crystal; symmetry; case; method; specific surface energy [J/m^2]
Al₂As₂In₃Sb₃ (100) surface; Imm2, #44; 8.9 Å film; SevenNet-l3i5 (machine-learned potential); 0.39